| crystal | space group | system | theory | remark | formation energy from the elements [eV atom⁻¹] | measured |
|---|---|---|---|---|---|---|
| HfSnS3Se | Cm | - | vdW-DF-cx | doubtful: it includes the strain energy of another functional's geometry | -1.02 | - |
| TaS2 | R-3m | - | PBE+D3(BJ) | - | -1.15 | TaS2 (phase not stated): formation enthalpy = -84.6 kcal/mol (298 K) |
| ordered In0.75Al0.25P0.75Sb0.25 | Aem2 | - | LAK | doubtful: it includes the strain energy of another functional's geometry | -0.42 | - |
| CuScSe2 | I-42d | - | DFT (LDA) | doubtful: it includes the strain energy of another functional's geometry | -0.92 | - |
| TiNbGe2 | Cmmm | - | DFT (LDA) | doubtful: it includes the strain energy of another functional's geometry | -0.42 | - |
| TaWSe4 | C2/m | - | DFT (PBE) | doubtful: it includes the strain energy of another functional's geometry | -0.65 | - |
| ordered Cd0.5Hg0.5S0.5Se0.5 | R3m | - | DFT (LDA) | doubtful: it includes the strain energy of another functional's geometry | -0.38 | - |
| SrGaSiH | P3m1 | - | SevenNet-l3i5 (machine-learned potential) | - | -0.41 | - |
| YAlSc2In2N6 | C2 | - | DFT (PBEsol) | doubtful: it includes the strain energy of another functional's geometry | -1.08 | - |
| ordered ZrPtSi1.5Ge0.5 | Pmm2 | - | DFT (PBE) | doubtful: it includes the strain energy of another functional's geometry | -0.63 | - |
| ordered W0.5Mo0.5Se1.5Te0.5 | C2/m | 2D form, thickness 1 layer | PBE+D3(BJ) | - | -0.38 | - |
| GeSb2Se4 | R3m | sheet, 1 layer | revTPSS | doubtful: it includes the strain energy of another functional's geometry | -0.24 | - |
| MoRu | P-6m2 | - | DFT (PBE) | - | 0.07 | - |
| ordered Hf0.75Zr0.25Se2 | C2/m | - | PET-OMat-S+D3(BJ) (machine-learned potential) | - | -1.34 | - |
| Na2MgSeS | I212121 | - | PBEsol+D3(BJ) | - | -1.17 | - |
| Cs2AgInBrCl5 | I4mm | - | DFT (PBEsol) | - | -1.41 | - |